DFT results

La4IrSn3 in Pmm2, orthorhombic by DFT (r2SCAN) → ε″ (interband, 3 eV) 14, ε″ (interband, 5 eV) 8.8
Sc6RuBi2 in P-62m by DFT (r2SCAN) → ε″ (interband, 0.5 eV) 47, ε″ (interband, 0.75 eV) 40, ε″ (interband, 1 eV) 32, ε″ (interband, 1.25 eV) 25, ε″ (interband, 1.5 eV) 18, ε″ (interband, 2 eV) 10
Fe6AlSi in P4/mmm, tetragonal by DFT (r2SCAN) → ε″ (interband, 0.5 eV) 50, ε″ (interband, 0.75 eV) 45, ε″ (interband, 1 eV) 46, ε″ (interband, 1.25 eV) 40, ε″ (interband, 1.5 eV) 39, ε″ (interband, 2 eV) 26
ThAu2Si2 in I4/mmm, tetragonal by DFT (r2SCAN) → ε″ (interband, 0.5 eV) 26, ε″ (interband, 0.75 eV) 26, ε″ (interband, 1 eV) 32, ε″ (interband, 1.25 eV) 25, ε″ (interband, 1.5 eV) 21, ε″ (interband, 2 eV) 23
HfZrAu6 in C2/m by DFT (r2SCAN) → ε″ (interband, 3 eV) 11, ε″ (interband, 5 eV) 11
AuAsTe in P-1, triclinic by r2SCAN+rVV10 → ε″ (interband, 3 eV) 19, ε″ (interband, 5 eV) 7.7
Ti2Rh5Pt in Pbam, orthorhombic by DFT (r2SCAN) → ε″ (interband, 3 eV) 29, ε″ (interband, 5 eV) 6.3
MnCu4Al in Cmmm, orthorhombic by DFT (r2SCAN) → ε″ (interband, 0.5 eV) 31, ε″ (interband, 0.75 eV) 20, ε″ (interband, 1 eV) 16, ε″ (interband, 1.25 eV) 14, ε″ (interband, 1.5 eV) 14, ε″ (interband, 2 eV) 13
La2IrCuSn4 in Amm2, orthorhombic by DFT (r2SCAN) → ε″ (interband, 0.5 eV) 54, ε″ (interband, 0.75 eV) 42, ε″ (interband, 1 eV) 28, ε″ (interband, 1.25 eV) 25, ε″ (interband, 1.5 eV) 22, ε″ (interband, 2 eV) 17
SrNiGe in Pnma by DFT (r2SCAN) → ε″ (interband, 0.5 eV) 55, ε″ (interband, 0.75 eV) 49, ε″ (interband, 1 eV) 28, ε″ (interband, 1.25 eV) 20, ε″ (interband, 1.5 eV) 12, ε″ (interband, 2 eV) 11
V3Mn in Pm-3n by DFT (r2SCAN) → ε″ (interband, 0.5 eV) 89, ε″ (interband, 0.75 eV) 83, ε″ (interband, 1 eV) 60, ε″ (interband, 1.25 eV) 53, ε″ (interband, 1.5 eV) 52, ε″ (interband, 2 eV) 29
Pd3InAl in P21/m, monoclinic by DFT (r2SCAN) → ε″ (interband, 0.5 eV) 96, ε″ (interband, 0.75 eV) 51, ε″ (interband, 1 eV) 32, ε″ (interband, 1.25 eV) 28, ε″ (interband, 1.5 eV) 16, ε″ (interband, 2 eV) 12
Ti4GePN2 in P-6m2 by DFT (r2SCAN) → ε″ (interband, 3 eV) 14, ε″ (interband, 5 eV) 9.2
InTe2 in C2/m by r2SCAN+rVV10 → ε″ (interband, 3 eV) 14, ε″ (interband, 5 eV) 11
AuGe3Te4 in Imm2, orthorhombic by r2SCAN+rVV10 → ε″ (interband, 0.5 eV) 52, ε″ (interband, 0.75 eV) 65, ε″ (interband, 1 eV) 62, ε″ (interband, 1.25 eV) 75, ε″ (interband, 1.5 eV) 68, ε″ (interband, 2 eV) 36
Sr2Ni2Ir in Immm, orthorhombic by DFT (r2SCAN) → ε″ (interband, 0.5 eV) 38, ε″ (interband, 0.75 eV) 23, ε″ (interband, 1 eV) 22, ε″ (interband, 1.25 eV) 22, ε″ (interband, 1.5 eV) 17, ε″ (interband, 2 eV) 15
AuRhTe4 in C2/m, monoclinic by r2SCAN+rVV10 → ε″ (interband, 0.5 eV) 33, ε″ (interband, 0.75 eV) 42, ε″ (interband, 1 eV) 48, ε″ (interband, 1.25 eV) 50, ε″ (interband, 1.5 eV) 41, ε″ (interband, 2 eV) 26
TiPd2Cu in Pmmn, orthorhombic by DFT (r2SCAN) → ε″ (interband, 0.5 eV) 42, ε″ (interband, 0.75 eV) 28, ε″ (interband, 1 eV) 22, ε″ (interband, 1.25 eV) 21, ε″ (interband, 1.5 eV) 27, ε″ (interband, 2 eV) 28
Ca2Mg3Ag2 in C2/m by DFT (r2SCAN) → ε″ (interband, 3 eV) 3.5, ε″ (interband, 5 eV) 2.5
Hf2NbCo in P4/mmm by DFT (r2SCAN) → ε″ (interband, 0.5 eV) 52, ε″ (interband, 0.75 eV) 53, ε″ (interband, 1 eV) 43, ε″ (interband, 1.25 eV) 35, ε″ (interband, 1.5 eV) 32, ε″ (interband, 2 eV) 23
SrMgAu4Zn2 in R-3m, rhombohedral by DFT (r2SCAN) → ε″ (interband, 3 eV) 9.3, ε″ (interband, 5 eV) 3.5
Sr2PdCuGa4 in Amm2, orthorhombic by DFT (r2SCAN) → ε″ (interband, 3 eV) 12, ε″ (interband, 5 eV) 4.4
Li6Mg3Zn in P21/m by DFT (r2SCAN) → ε″ (interband, 3 eV) 3.5, ε″ (interband, 5 eV) 1.2
NiIr4ZnGa2 in P4/mmm, tetragonal by DFT (r2SCAN) → ε″ (interband, 0.5 eV) 24, ε″ (interband, 0.75 eV) 20, ε″ (interband, 1 eV) 28, ε″ (interband, 1.25 eV) 34, ε″ (interband, 1.5 eV) 26, ε″ (interband, 2 eV) 23
CdSnSbAs in R3m, rhombohedral by r2SCAN+rVV10 → ε″ (interband, 3 eV) 15, ε″ (interband, 5 eV) 8.8
Hf6Ni2S in C2/m, monoclinic by DFT (r2SCAN) → ε″ (interband, 3 eV) 13, ε″ (interband, 5 eV) 9.0
AgAuCd2 in Fm-3m by DFT (r2SCAN) → ε″ (interband, 0.5 eV) 87, ε″ (interband, 0.75 eV) 19, ε″ (interband, 1 eV) 6.9, ε″ (interband, 1.25 eV) 3.5, ε″ (interband, 1.5 eV) 2.0, ε″ (interband, 2 eV) 12
AgSn2SeS3 in R-3m, rhombohedral by r2SCAN+rVV10 → ε″ (interband, 0.5 eV) 4.7, ε″ (interband, 0.75 eV) 0.59, ε″ (interband, 1 eV) 0.00, ε″ (interband, 1.25 eV) 0.00, ε″ (interband, 1.5 eV) 0.09, ε″ (interband, 2 eV) 4.0
SnSbSe4 in C2/m, monoclinic by r2SCAN+rVV10 → ε″ (interband, 3 eV) 8.4, ε″ (interband, 5 eV) 13
SrSb2 in Cmm2, orthorhombic by r2SCAN+rVV10 → ε″ (interband, 0.5 eV) 19, ε″ (interband, 0.75 eV) 22, ε″ (interband, 1 eV) 18, ε″ (interband, 1.25 eV) 18, ε″ (interband, 1.5 eV) 17, ε″ (interband, 2 eV) 19
CaPtN in P42/mmc, tetragonal by DFT (r2SCAN) → ε″ (interband, 0.5 eV) 33, ε″ (interband, 0.75 eV) 20, ε″ (interband, 1 eV) 8.6, ε″ (interband, 1.25 eV) 4.5, ε″ (interband, 1.5 eV) 3.3, ε″ (interband, 2 eV) 3.7
SrPd3Bi2 in C2/m by DFT (r2SCAN) → ε″ (interband, 3 eV) 11, ε″ (interband, 5 eV) 6.6